First-principles data

With PBE0-D3(BJ)//ωB97X-D3(BJ), we obtain for the gas-phase dissociative ionization e⁻ + BH(NMe2)2 → BH(NMe2)⁺ + NMe2 + 2 e⁻ (remark: not checked against measurements) a thermodynamic energy threshold E_thr at 0 K of 11.12 eV.

Calculations on the formation of [SiH₃]⁻ together with rearranged [NiPr₂]⁺ by electron impact on SiH₃(NiPr₂)(g) with ωB97M-V//ωB97X-D3(BJ) (remark: not checked against measurements) yield a thermodynamic energy threshold E_thr at 0 K of 7.44 eV.

With PBE0-D3(BJ)//ωB97X-D3(BJ), we obtain for the gas-phase dissociative electron attachment e⁻ + Si(O)HMe → SiHMe + O⁻ (remark: not checked against measurements) a thermodynamic energy threshold E_thr at 0 K of 4.99 eV.

Calculations on dissociative electron capture by gaseous SnF₂Cl₂ to give SnF₂Cl + Cl⁻ with r2SCAN-D4//ωB97X-D3(BJ) (remark: not checked against measurements) yield a thermodynamic energy threshold E_thr at 0 K of -0.08 eV.

Calculations on the gas-phase dissociative ionization e⁻ + AsH2(SiMe3) → AsH(SiMe3)⁺ (rearranged) + H + 2 e⁻ with CCSD(T)//ωB97X-D3(BJ) (remark: not checked against measurements) yield a thermodynamic energy threshold E_thr at 0 K of 10.61 eV.

With PBE0-D3(BJ)//ωB97X-D3(BJ), we obtain for dissociative electron attachment to gas-phase SiCl₄ yielding SiCl₃⁻ + Cl (remark: not checked against measurements) a thermodynamic energy threshold E_thr at 0 K of 1.76 eV.

Calculations on the gas-phase dissociative ionization e⁻ + SnMe2Et → SnMeEt + CH3⁺ + 2 e⁻ with ωB97M-V//ωB97X-D3(BJ) (remark: not checked against measurements) yield a thermodynamic energy threshold E_thr at 0 K of 11.42 eV.

With PBE0-D3(BJ)//ωB97X-D3(BJ), we obtain for the gas-phase dissociative electron attachment e⁻ + TeCl(NH2) → Te(NH2) + Cl⁻ (remark: not checked against measurements) a thermodynamic energy threshold E_thr at 0 K of -0.73 eV.

With r2SCAN-D4//ωB97X-D3(BJ), we obtain for the OAc⁺ (isomerized) + Ru + 2e⁻ channel in electron-impact ionization of gas-phase Ru(OAc) (remark: not checked against measurements; an atom's spin-orbit lowering may be too small) a thermodynamic energy threshold E_thr at 0 K of 11.35 eV.

With r2SCAN-D4//ωB97X-D3(BJ), we obtain for the gas-phase dissociative ionization e⁻ + Ru(CO)3(CNMe) → Ru(CO)3 + CNMe⁺ + 2 e⁻ (CNMe: methyl isocyanide) (remark: not checked against measurements) a thermodynamic energy threshold E_thr at 0 K of 13.20 eV.

With r2SCAN-D4//ωB97X-D3(BJ), we obtain for the gas-phase dissociative ionization e⁻ + GeF2Br2 → GeF2Br⁺ + Br + 2 e⁻ (remark: not checked against measurements) a thermodynamic energy threshold E_thr at 0 K of 12.52 eV.

With B2GP-PLYP-D3(BJ)//ωB97X-D3(BJ), we obtain for the gas-phase dissociative ionization e⁻ + Pt(MeCp)Me → Pt(MeCp) + CH3⁺ + 2 e⁻ (remark: not checked against measurements; a ground state's spin is unsure) a thermodynamic energy threshold E_thr at 0 K of 12.70 eV.

With r2SCAN-D4//ωB97X-D3(BJ), we obtain for the gas-phase ion-pair formation e⁻ + GeMe2I2 → GeMeI2⁻ + CH3⁺ + e⁻ (remark: not checked against measurements) a thermodynamic energy threshold E_thr at 0 K of 10.09 eV.

Calculations on dissociative electron capture by gaseous SiFCl₃ to give SiFCl₂ + Cl⁻ with B2GP-PLYP-D3(BJ)//ωB97X-D3(BJ) (remark: not checked against measurements) yield a thermodynamic energy threshold E_thr at 0 K of 1.21 eV.

Calculations on the gas-phase dissociative electron attachment e⁻ + SiF(NMe2)3 → Si(NMe2)3⁻ + F with B2GP-PLYP-D3(BJ)//ωB97X-D3(BJ) (remark: not checked against measurements) yield a thermodynamic energy threshold E_thr at 0 K of 6.04 eV.

Calculations on the gas-phase dissociative ionization e⁻ + CF3C≡CH → CF2CCH⁺ + F + 2 e⁻ (parent molecule: 3,3,3-trifluoropropyne) with B2GP-PLYP-D3(BJ)//ωB97X-D3(BJ) (remark: this method's mean absolute error is over its lab check's limit) yield a thermodynamic energy threshold E_thr at 0 K of 13.03 eV.

With PBE0-D3(BJ)//ωB97X-D3(BJ), we obtain for the gas-phase dissociative electron attachment e⁻ + IrCl(PF3)2 → Ir(PF3)2⁻ + Cl (remark: not checked against measurements) a thermodynamic energy threshold E_thr at 0 K of 1.75 eV.

With CCSD(T)//ωB97X-D3(BJ), we obtain for the gas-phase dissociative electron attachment e⁻ + SiCl(NMe2) → SiCl + NMe2⁻ (remark: not checked against measurements) a thermodynamic energy threshold E_thr at 0 K of 3.58 eV.

Calculations on the gas-phase dissociative ionization e⁻ + MoOCl(OtBu) → MoCl(OtBu)⁺ + O + 2 e⁻ with B2GP-PLYP-D3(BJ)//ωB97X-D3(BJ) (remark: not checked against measurements) yield a thermodynamic energy threshold E_thr at 0 K of 13.93 eV.

Calculations on the gas-phase dissociative electron attachment e⁻ + CrMe → Cr + CH3⁻ with B2GP-PLYP-D3(BJ)//ωB97X-D3(BJ) (remark: not checked against measurements) yield a thermodynamic energy threshold E_thr at 0 K of 1.93 eV.

With r2SCAN-D4//ωB97X-D3(BJ), we obtain for dissociative electron attachment to gas-phase FeCl₂(CO)₂ yielding FeCl(CO)₂⁻ + Cl (remark: not checked against measurements) a thermodynamic energy threshold E_thr at 0 K of 0.57 eV.

Calculations on dissociative electron attachment to gas-phase BH₂F yielding BHF⁻ + H with r2SCAN-D4//ωB97X-D3(BJ) (remark: not checked against measurements) yield a thermodynamic energy threshold E_thr at 0 K of 4.11 eV.

Calculations on the gas-phase ion-pair formation e⁻ + Ir(CO)(PMe3) → Ir(CO)⁻ + PMe3⁺ + e⁻ with r2SCAN-D4//ωB97X-D3(BJ) (remark: not checked against measurements; includes a large, rough spin-orbit shift) yield a thermodynamic energy threshold E_thr at 0 K of 8.65 eV.

With PBE0-D3(BJ)//ωB97X-D3(BJ), we obtain for I⁻ formation via the gas-phase ion-pair process OsI + e → I⁻ + Os⁺ + e (remark: not checked against measurements; includes a large, rough spin-orbit shift) a thermodynamic energy threshold E_thr at 0 K of 7.79 eV.